First-principles data

[DFT-r2SCAN] SrCaFe2As2F2 (P4mm): bulk over shear modulus = 1.70, longitudinal sound speed = 4.91 km/s, transverse sound speed = 2.82 km/s, mean sound speed = 3.13 km/s, Debye temperature = 360 K, minimum lattice thermal conductivity = 0.87 W/(m K)
[DFT-HSE06] IrZnF6 (P-31c): calculated least direct gap = 2.14 eV
[r2SCAN shifted to the HSE06 gap] AlAg2F5 (Cmcm): onset of direct absorption at 1 per μm = 4.45 eV, calculated onset above band gap = 0.75 eV, onset of direct absorption at 10 per μm = 6.70 eV, direct absorption at 589 nm = 0.00 per μm, efficiency of an ideal solar cell 0.5 μm thick by direct absorption = 0.0 %
[DFT-r2SCAN] SnFe2MnN (P4/mmm): nearest neighbours (Fe–N) = 1.96 Å, nearest neighbours (Mn–N) = 2.06 Å, nearest neighbours (Mn–Sn) = 2.77 Å
[DFT-r2SCAN] Y2CO (R-3m): states at the Fermi level per eV per atom of its element (Y 4d) = 0.015, states at the Fermi level per eV per atom of its element (C 2p) = 0.045, states at the Fermi level per eV per atom of its element (O 2p) = 0.007
[DFT-r2SCAN] SnPdRh2Sc4 (R-3m): resistivity times mean free path along worst axis = 20.3 ×10⁻¹⁶ Ω m²
[DFT-r2SCAN] NbZrSi2 (Pmc21): electrons per atom (filled shells, Zr 4d) = 3.3, band centre from the Fermi level (filled shells, Zr 4d) = -2.88 eV, electrons per atom (filled shells, Nb 4d) = 4.5, band centre from the Fermi level (filled shells, Nb 4d) = -2.72 eV, electrons per atom (filled shells, Si 3p) = 2.8, band centre from the Fermi level (filled shells, Si 3p) = -4.29 eV
[DFT-r2SCAN] Al2Zn2Cu7 (Imm2): width of hyperbolic range = 0.00 eV, mean interband ε2 from 800 to 2500 nm = 35
[DFT-r2SCAN] Ga3IrY (P21/m): nearest neighbours (Ir–Ga) = 2.49 Å, nearest neighbours (Y–Ga) = 2.97 Å
[DFT-r2SCAN] AlVIr2 (P4/mmm): quadrupole coupling size (Al) = 1.73 MHz, highest NQR line (Al) = 0.519 MHz
[DFT-r2SCAN] Zr3PdPt2In2Ga (Amm2): states at the Fermi level per eV per atom of its element (Zr 4d) = 0.44, states at the Fermi level per eV per atom of its element (Pd 4d) = 0.075, states at the Fermi level per eV per atom of its element (Pt 5d) = 0.15, states at the Fermi level per eV per atom of its element (In 5s) = 0.015, states at the Fermi level per eV per atom of its element (In 5p) = 0.10, states at the Fermi level per eV per atom of its element (Ga 4s) = 0.015
[DFT-r2SCAN] Zr3HfSc4 (Pmn21) (remark: metallic, and in good metals electrons carry most of the heat): bulk over shear modulus = 1.94, longitudinal sound speed = 4.79 km/s, transverse sound speed = 2.65 km/s, mean sound speed = 2.95 km/s, Debye temperature = 305 K, minimum lattice thermal conductivity = 0.68 W/(m K)